DFT results

PET-OMAD-S (machine-learned potential) predicts that AlB2P3 (P3m1) has a frequency of the lowest Γ-point optical mode (negative values denote imaginary frequencies) of 114.2 1/cm.

BEEF-vdW gives InSn2Sb (R3m) (remark: doubtful: it includes the strain energy of another functional's geometry) an E_form of 0.12 eV per atom.